Formula; Symmetry; Case; Functional; Remark; Result
monoclinic Ba2SnTe3; C2/c; under an applied pressure of 4.5 GPa; DSH; -; computed direct gap E_g,dir 2.075 eV
Cu10AlCo; P-62m; -; PBEsol; -; computed E_g 0.00 eV
ZrMo3Se2Te6; P3m1; -; r2SCAN+rVV10; -; electronic density of states near the Fermi level (within about 0.4 eV) 0.235 states/eV per atom
C7H5Br2NO2; P-1; -; M05-2X; -; computed E_g 6.41 eV
orthorhombic AuNaSe; Cmcm; -; HSEsol; -; computed E_g 2.63 eV
monoclinic S2Sb; C2/m; -1.5% isotropic strain within the (001) plane; r2SCAN+D3(BJ); -; "lattice parameter a 15.05 Å; b 3.844 Å; length of lattice vector c 11.63 Å; ρ_calc 4.369 g/cm3; mean distance to the closest neighbouring atom 2.333 Å; minimum first-shell coordination distance d_min of S 2.060 Å"
tetragonal Co3Mn3Ni; I4mm; -; MACE-MPA-0 (machine-learned potential); not the ground state; atomic volume 11.0 Å^3/atom
In3AlP3As; P3m1; -; LDA; -; computed direct gap E_g,dir 0.644 eV